Calculated properties

Ag<sub>2</sub>Al<sub>6</sub>AsP<sub>3</sub>Te<sub>4</sub> (space group Fmm2, No. 42) | HSE06 | computed E<sub>gap</sub> 1.3 eV
SrBi<sub>2</sub>S<sub>6</sub> (space group P-31m, No. 162) | HSE06 | computed E<sub>gap</sub> 0.7 eV
TiMoSn(110) surface (space group I4/mmm, No. 139), 8.9 Å film | r2SCAN+D3(BJ) | computed E<sub>gap</sub> 0.0 eV
MgSn3PbSe5 (space group Cm) | PBEsol | computed E<sub>gap</sub> 0.0 eV
KSnH(010) surface (space group P2<sub>1</sub>/m, No. 11), 9.2 Å film | HSE06 | computed E<sub>gap</sub> 0.6 eV
ScCuGa<sub>2</sub> (space group Cmcm, No. 63) | HSE06 | computed E<sub>gap</sub> 0.0 eV
SrRhZn(100) surface (space group P4/nmm, No. 129), 6.7 Å film | HSE03 | computed E<sub>gap</sub> 0.0 eV
SnAg2BeTe3S (space group P1, #1) | PBEsol | computed E<sub>gap</sub> 0.3 eV
TiAlNb2C4 (space group C2/m) | OFR2 | computed E<sub>gap</sub> 0.0 eV
Mg<sub>2</sub>Sc<sub>3</sub>Pd<sub>4</sub>(10-10) surface (space group P-3m1, No. 164), 7.9 Å film | HSE06 | computed E<sub>gap</sub> 0.0 eV
Y<sub>2</sub>CF<sub>2</sub>, slab model of the (11-20) surface, about 7 Å thick (on the ordered crystal's own axes), with Sc for the outermost Y | HSE06 | computed E<sub>gap</sub> 2.5 eV
Ni<sub>3</sub>Si<sub>4</sub> (space group C2/m, No. 12) | HSE06 | computed E<sub>gap</sub> 0.0 eV
MgCd<sub>3</sub>Zn<sub>2</sub>S<sub>6</sub> (space group P31m, No. 157) | vdW-DF-cx | computed E<sub>gap</sub> 1.7 eV
ordered Mg<sub>0.8</sub>Zn<sub>0.2</sub>In (space group P-1, No. 2) | PBEsol | computed E<sub>gap</sub> 0.0 eV
VRh<sub>3</sub>(0001) surface (space group P6<sub>3</sub>/mmc, No. 194), 12.8 Å film | HSE06 | computed E<sub>gap</sub> 0.0 eV
LaSeCl(100) surface (space group Pnma, No. 62), 11.3 Å film | HSE06 | computed E<sub>gap</sub> 2.1 eV